Simulation summary

With Boltzmann equation in PET-MAD, on a structure that the potential relaxed and DFT didn't, we obtain for Ga2SiAs2 (I-4) (temperature: 300, grain: 50) a direction-averaged lattice thermal conductivity at room temperature from the phonon BTE with a machine-learning interatomic potential of 25.88 W/(m·K), a lattice thermal conductivity along the most conductive direction at room temperature from the Boltzmann transport equation with a machine-learned potential of 26.06 W/(m·K), a min. principal κL (300 K, BTE, MLIP) of 25.78 W/(m·K), a ratio of largest to smallest principal lattice thermal conductivity at room temperature from the phonon Boltzmann equation with a machine-learnt potential of 1.01, a directionally averaged lattice thermal conductivity κL of the isotopically pure crystal at room temperature from the phonon BTE with an ML potential of 26.44 W/(m·K) and a phonon ⟨Γ/ω⟩ at room temperature (MLIP, BTE) of 0.4 %. With r2SCAN, we obtain for YbIn2Te3 (ytterbium indium telluride) (I4/mmm, #139) (remark: the magnetic order is undecided) a largest local moment of 0.24 μB, a μ0M of 0.02 T, a Fermi-level spin polarization magnitude of 67 % and a magnetic energy difference ΔE = E_other − EFM (lowest-energy other order) of 2 meV per magnetic atom. Calculations on BaCd2Bi2 intermetallic (I4/mmm, #139) with r2SCAN+rVV10 yield a cell volume per atom of 32.1 Å^3/atom. Calculations on Ca4MgSi2N6 (C2/m, #12) with r2SCAN yield a decomposition energy (negative if stable) of -6 meV/atom. Calculations on Mg7Ge4 (magnesium germanide) (P-43m, #215) with r2SCAN, from the Fermi surface yield a direction-averaged plasma frequency of 3.46 eV. Calculations on Sc2IrAu (Fm-3m) with anisotropic Eliashberg theory in PBEsol yield a Tc (aniso. Eliashberg) of 0.3 K. Calculations on ThTe2Se (Cmcm, #63) with r2SCAN+rVV10 yield a cell volume per atom of 29.3 Å^3/atom. With r2SCAN, we obtain for NaLiCu2O4 (sodium lithium copper oxide) (P-1, #2) a magnetic moment per atom of 0.00 μ_B/atom. With DD-r2SCANH with spin-orbit coupling, we obtain for RbHg(CO3)F (P-6m2, #187) a calculated band-gap energy of 3.16 eV. Calculations on La2PtI2 (lanthanum platinum iodide) (P-3m1, #164) with r2SCAN+rVV10 yield a volumetric mass density of 6.84 g/cm^3, an atomisation energy per atom of 4.99 eV per atom and a DOS at EF of 0.217 per eV per atom. Calculations on CsNb3SnSb4 (cesium niobium tin antimonide) (P6/mmm, #191) with r2SCAN yield a magnetic moment per atom of 0.00 μ_B/atom. With r2SCAN, we obtain for BaMnZnP2 (barium manganese zinc phosphide) (I-4m2, #119) a magnetic moment per atom of 0.00 μ_B/atom. With r2SCAN+rVV10, we obtain for Nb3AsTe3 (P63/m, #176) a formation energy from the elements of -0.64 eV per atom. With isotropic Eliashberg theory in PBEsol, we obtain for La3Pd2Al7 intermetallic (R-3m, #166) a superconducting critical temperature Tc from the isotropic Eliashberg equations of 0.7 K. With r2SCAN+rVV10, we obtain for K2Te2 (P-62m) a conduction-band density of states effective mass of 1.19 mₑ, a lightest principal electron mass of 0.09 mₑ, a largest principal value of the conduction-band effective mass tensor of 6.59 mₑ, an energy separation to the next conduction band at the CBM of 0.13 eV, a density of states effective mass of holes mdh of 2.10 mₑ and a hole effective mass in the lightest direction of 0.63 mₑ. With r2SCAN, we obtain for NaIn2 intermetallic (Imma, #74) a cell volume per atom of 27.2 Å^3/atom.